| Formula | System | Functional | Remark | Energy relative to the adsorbed state N* [eV] |
|---|---|---|---|---|
| N in a subsurface interstitial site below the Si-terminated (011) face of RhSi in the MnP structure | b < a < c, N adlayer at 5.1 nm⁻² (4/cell), most weakly held adatom, most stable subsurface site (≤ 2.15 Å), coadsorbed atoms left on the surface | RPBE on rescaled rev-vdW-DF2 geometries | the same calculation in rev-vdW-DF2 missed its lab check on pure metals; reference state: metastable, as a structure with another adatom moved lies lower | 0.68 |
| interstitial N in the subsurface of Si-terminated NiSi2(111) | N adlayer at 5.9 at./nm² (3 at./cell), most weakly held atom buried at its energetically preferred site 2.58–5.16 Å down, rest of the layer still on the surface | r2SCAN+rVV10 on rescaled rev-vdW-DF2 geometries | the same calculation in rev-vdW-DF2 missed its lab check on pure metals; the layer reconstructs the surface, and other reconstructions may be lower; a whole plane shifted sideways, so it may depend on the slab's size | 1.67 |